When the (0001) facet of TaCo$_{3}$ (space group P6$_{3}$/mmc, no. 194) (6.2 Å thick layer) is calculated with DFT-PBEsol, the ⟨d$_{NN}$⟩ is 2.489 Å, the slab thickness between the outermost nuclei is 4.077 Å and the shortest interatomic contact is 2.469 Å.
When Ba$_{4}$SrSn$_{3}$O$_{12}$ (space group Im$\bar{3}$m, no. 229) is calculated with DFT-r2SCAN, the near-Fermi-level density of states (DOS, window half-width ≈ 0.4 eV) is 0.771 states/eV per atom.